First-principles data

v2-sregTM gives tricobalt nitride in P6322 (antiferromagnetic order between adjacent (0001) planes) a density of states within about 0.2 eV of the Fermi level of 0.944 states/eV per atom and a largest spin moment on one atom of 1.134 μB.

DFT-HSE06 gives BiNb2S6 in C2/m (-0.5% equibiaxial strain in (001)) a density of states within about 0.2 eV of the Fermi level of 0.097 states/eV per atom.

DFT-r2SCAN predicts that SnZn2Rh4Fe in P4/mmm has a density of states within about 0.2 eV of the Fermi level of 0.193 states/eV per atom, a spin polarisation near the Fermi level of -18.87 %, a largest spin moment on one atom of 3.503 μB and an orbital moment of the most magnetic element of 0.059 μB.

DFT-PBEsol predicts that CuPd5 in Cmmm (+0.75% equibiaxial strain in (001)) has a density of states within about 0.2 eV of the Fermi level of 1.355 states/eV per atom, an energy relative to the unstrained cell of 0.668 meV/atom and a mean in-plane stress, positive in tension of 1.201 GPa.

DFT-PBEsol predicts that Ni4VS4 in I-42m (with the lattice vectors of HfNi4S4) has a density of states within about 0.2 eV of the Fermi level of 1.115 states/eV per atom.

SOGGA11 predicts that BiNbTi2Zr4 in Amm2 has a density of states within about 0.2 eV of the Fermi level of 1.120 states/eV per atom.

DFT-HSE06 gives Pt3ReSc2Si4 in P-4m2 (with the lattice vectors of Y2RePt3Si4) a density of states within about 0.2 eV of the Fermi level of 0.306 states/eV per atom.

LAK predicts that TiSiGe in Fdd2 has a density of states within about 0.2 eV of the Fermi level of 0.337 states/eV per atom.